Simulation summary

TPSSh run on monoclinic ordered Rb0.5Na0.5NbO3 [Pm, no. 6] (remark: doubtful: the cell's symmetry or starting geometry may have kept it from a lower structure) finished: calculated direct band gap = 3.012 eV
HSE06 run on tetragonal AlZr2Ti [P4/mmm, no. 123], on the lattice of MgZr2Ti finished: average DOS within approximately ±0.2 eV of the Fermi level = 0.638 states/eV per atom, mean Fermi velocity ⟨vF⟩ = 3.836 10⁵ m/s